LAK ΔSCF on r2SCAN geometries gives an O atom (neighbours Ga at 1.81 Å (which has 4 O), In at 2.06 Å (6 O), In at 2.10 Å (5 O)) in amorphous InGaZnO$_4$ (quenched sample no. 8, free of defects) (remark: not checked against measurements; a learned potential made the glass) an O 1s core-level binding energy shift relative to the O average in the defect-free film of -0.27 eV.